DFT results

r²SCAN and r²SCAN+rVV10 run on Ag2ZnSiTe4 in I-4 (remark: signs depend on the cell's orientation) finished: electro-optic coefficient r41 = -5.58 pm/V, electro-optic coefficient r63 = -5.31 pm/V, electro-optic coefficient r51 = 0.64 pm/V, electro-optic coefficient r13 = 0.24 pm/V
HSE06 + spin-orbit coupling run on BaTi6O13 in P-1, electrons (remark: The electrons are so heavy that they may hop rather than move in bands, which the calculation assumes) finished: thermopower S with 1e+18 carriers/cm³ at 900 K = -819 uV/K, thermopower S with 1e+19 carriers/cm³ at 900 K = -620 uV/K, thermopower S with 1e+20 carriers/cm³ at 900 K = -422 uV/K, thermopower S with 1e+21 carriers/cm³ at 900 K = -224 uV/K